Calculated properties

Pnma IrGe(001) on Pm-3m Sr3SnO(100) was studied in r²SCAN+rVV10, where its interface separation energy equals 2.05 J m⁻², its closest atomic contact across the interface equals 1.94 Å and its contact potential difference Φ(film) − Φ(substrate) equals 1.80 eV. the BP(110) [F$\bar{4}$3m]/Ga$_{2}$Te$_{5}$(101) [I4/m] heterojunction was studied in r²SCAN+rVV10 with HSE06 band edges, where its band offset VBM(film) − VBM(substrate) equals -0.0831 eV and its band offset CBM(film) − CBM(substrate) equals 0.372 eV. Within r²SCAN+rVV10, a Cu(111) [Fm$\bar{3}$m]/ThS$_{2}$(001) [Pnma] junction (remark: this method failed a lab check: work of separation) is found to have an interface separation energy of 1.39 J m⁻². Within DFT-r2SCAN, CdAlBiTe (R3m) is found to have a r2SCAN-calculated ε$_{inf}$ of 11.78. CaI2 on In2Se3-tet was studied in HSE06 with r²SCAN's spin-orbit shift, where its calculated E$_{g}$(bottom layer) equals 1.50 eV and its calculated E$_{g}$(top layer) equals 4.65 eV. Within r²SCAN+rVV10 with HSE06 band edges, Mg(OH)2 on PdSe2 (remark: this method failed a lab check: barrier for holes) is found to have a band offset VBM(bottom layer) − VBM(top layer) of -0.204 eV. Within r²SCAN+rVV10 with HSE06 band edges, 1L-PbI$_{2}$/PdTe$_{2}$ (remark: this method failed a lab check: a barrier's change between two contacts, against spectra) is found to have a p-SBH of 2.08 eV. Se1 Si2 (Cmcm) was studied in r²SCAN+rVV10, where its shear modulus equals 27 GPa and its tensile modulus equals 67 GPa. Within r²SCAN+rVV10, a BaTe(100) [Fm$\bar{3}$m]/Sc$_{2}$O$_{2}$S(0001) [P6$_{3}$/mmc] junction is found to have an interface separation energy of 0.418 J m⁻², a closest atomic contact across the interface of 2.84 Å and a potential step due to the interface dipole of -0.262 eV. Within r²SCAN+rVV10, P4/mbm Hf3Si2(100) on Im-3m W(100) is found to have an interface separation energy of 5.14 J m⁻², a closest atomic contact across the interface of 2.59 Å and a contact potential difference Φ(film) − Φ(substrate) of -0.903 eV. the BaSb$_{2}$O$_{6}$(10$\bar{1}$1) [P$\bar{3}$1m]/CaF$_{2}$(110) [Fm$\bar{3}$m] heterojunction was studied in r²SCAN+rVV10 with HSE06 band edges, where its band offset VBM(film) − VBM(substrate) equals 1.68 eV and its band offset CBM(film) − CBM(substrate) equals -2.95 eV. Within r²SCAN+rVV10, an Ag(111) [Fm$\bar{3}$m]/Bi$_{2}$Te$_{2}$Se(0001) [R$\bar{3}$m] junction (remark: this method failed a lab check: work of separation) is found to have an interface separation energy of 0.744 J m⁻². Within r²SCAN+rVV10 with HSE06 band edges, Pbam PbZrO3(100) on Fd-3m Ge(110), fit 4 is found to have a band offset VBM(film) − VBM(substrate) of -1.48 eV and a band offset CBM(film) − CBM(substrate) of 1.38 eV. Within r²SCAN+rVV10 with HSE06 band edges, the Ba$_{2}$SnO$_{4}$(001) [I4/mmm]/TeO$_{2}$(101) [P4$_{1}$2$_{1}$2] heterojunction is found to have a band offset VBM(film) − VBM(substrate) of -0.000544 eV and a band offset CBM(film) − CBM(substrate) of 0.296 eV. Within r²SCAN+rVV10 with HSE06 band edges, the BaCO$_{3}$(100) [Pnma]/TiO$_{2}$(101) [P4$_{2}$/mnm] heterojunction is found to have a band offset VBM(film) − VBM(substrate) of -0.980 eV and a band offset CBM(film) − CBM(substrate) of 1.91 eV. Within r²SCAN+rVV10 with HSE06 band edges, monolayer WSi2N4 on Mg(0001) (remark: this method failed a lab check: a barrier's change between two contacts, against spectra) is found to have an n-SBH of 0.737 eV and a p-SBH of 1.96 eV. Within r²SCAN+rVV10, Ru(0001)/Nb$_{2}$O$_{5}$(110) (B-type pentoxide type) (remark: this method failed a lab check: a work of adhesion's change between two substrates) is found to have a work of interfacial separation per unit area of 1.50 J m⁻², a work of adhesion (limited to the metal's work of cohesion) of 1.50 J m⁻² and an equilibrium contact angle of 122 deg. Within DFT-r2SCAN, Al2 C2 Nb1 Ti3 (P3m1) is found to have a bulk modulus of 157 GPa. Ba$_{2}$OTe(001) [P4/nmm] covered by Mg(0001) [P6$_{3}$/mmc] was studied in r²SCAN+rVV10 with HSE06 band edges (remark: this method failed a lab check: a barrier's change between two metals on one substrate), where its n-SBH equals 0.803 eV and its p-SBH equals 1.61 eV. Within r²SCAN+rVV10 with HSE06 band edges, Fm-3m Al(100) on I-42d CuPN2(101) (remark: this method failed a lab check: a barrier's change between two metals on one substrate) is found to have an n-SBH of 1.97 eV and a p-SBH of 1.32 eV. Within r²SCAN+rVV10 with HSE06 band edges, P-3m1 AgScSe2(10-10) on I4/mcm TlInSe2(110) is found to have a band offset VBM(film) − VBM(substrate) of -0.191 eV and a band offset CBM(film) − CBM(substrate) of 0.212 eV. Within r²SCAN+rVV10 with HSE06 band edges, the Ca$_{2}$Ge(100) [Pnma]/Ba$_{2}$PCl(10$\bar{1}$4) [R$\bar{3}$m] heterojunction is found to have a band offset VBM(film) − VBM(substrate) of 1.12 eV and a band offset CBM(film) − CBM(substrate) of -0.000295 eV. Within r²SCAN+rVV10 with HSE06 band edges, the Cu$_{3}$TaS$_{4}$(100) [P$\bar{4}$3m]/Cu$_{3}$NbSe$_{4}$(100) [P$\bar{4}$3m] heterojunction is found to have a band offset VBM(film) − VBM(substrate) of -0.201 eV and a band offset CBM(film) − CBM(substrate) of 0.498 eV. Within r²SCAN+rVV10, a LaCu$_{2}$(10$\bar{1}$0) [P6/mmm]/PbZrO$_{3}$(100) [Pbam] junction is found to have a closest atomic contact across the interface of 2.33 Å and a potential step due to the interface dipole of 0.287 eV. Cu3 O5 Sr2 (Cmmm) was studied in r²SCAN+rVV10, where its calculated minimum vertical gap between the valence and conduction bands equals 1.00 eV. Within r²SCAN+rVV10 with HSE06 band edges, Fm-3m ZrO2(111) on F-43m InSb(111)A is found to have a band offset VBM(film) − VBM(substrate) of -4.22 eV and a band offset CBM(film) − CBM(substrate) of 0.686 eV. a PtSe$_{2}$(0001) [P$\bar{3}$m1]/KNO$_{3}$(11$\bar{2}$0) [R3m] junction was studied in r²SCAN+rVV10, where its closest atomic contact across the interface equals 3.14 Å and its potential step due to the interface dipole equals 0.123 eV. I41/amd Sn(110) on I-42d CuGaS2(110) was studied in r²SCAN+rVV10 (remark: this method failed a lab check: work of separation), where its interface separation energy equals 0.777 J m⁻². Within r²SCAN+rVV10, a Zr(0001) [P6$_{3}$/mmc]/Zr$_{3}$O(0001) [R$\bar{3}$c] junction is found to have an interface separation energy of 4.07 J m⁻², a closest atomic contact across the interface of 3.16 Å and a contact potential difference Φ(film) − Φ(substrate) of -0.0177 eV. Within r²SCAN+rVV10 with HSE06 band edges, the ZnSe(100) [F$\bar{4}$3m]/CaAl$_{4}$O$_{7}$(100) [C2/c] heterojunction is found to have a band offset VBM(film) − VBM(substrate) of 2.50 eV and a band offset CBM(film) − CBM(substrate) of -1.04 eV. the GaP/In$_{0.625}$Ga$_{0.375}$P interface on AlAs$_{0.5}$P$_{0.5}$(001) was studied in HSE06 with spin–orbit coupling, where its band offset CBM(second layer) − CBM(first layer) equals -0.0233 eV, its band offset VBM(first layer) − VBM(second layer) equals -0.0382 eV, its calculated E$_{g}$(first layer) equals 1.85 eV and its calculated E$_{g}$(second layer) equals 1.79 eV. Sr3(AsO4)2 (R-3m) was studied in r²SCAN+rVV10, where its r2SCAN+rVV10 work of adhesion W$_{ad}$ with Ag(001) equals 0.52 J m⁻², its Ag(001) interface energy σ$_{int}$ from r2SCAN+rVV10 equals 1.62 J m⁻² and its wetting ratio with the silver (001) surface calculated using r2SCAN with the rVV10 van der Waals correction equals 0.20.